DFT results

SrHgSn(11-20) (P6₃mc, hexagonal), 4.9 Å thick / HSE03 / computed bandgap 0.28 eV
ordered CdS₀.₆Se₀.₂Te₀.₂(010) (Imm2, orthorhombic), 8.5 Å thick / HSE06 / computed bandgap 1.82 eV
Cu4Zn2Si2Te7Se (P1) / sX-LDA / computed bandgap 0.55 eV
Sr₄Mg₃(101) (I4/mmm, tetragonal), 8.1 Å thick / vdW-DF3-opt2 / computed bandgap 0.00 eV
Mo₃PbO₈ (Immm, orthorhombic) / PBEsol+DMFT / computed bandgap 0.00 eV
tetrapalladium sulfide (P-42₁c, tetragonal) / MS0 / computed bandgap 0.00 eV
Ir₂Sn₃ (C2/c, monoclinic) / HSE06 / computed bandgap 0.00 eV
PdAuIn₂, film, in (110) orientation,, thickness ≈ 12 Å, Sb substituted for the outermost In / HSE06 / computed bandgap 0.00 eV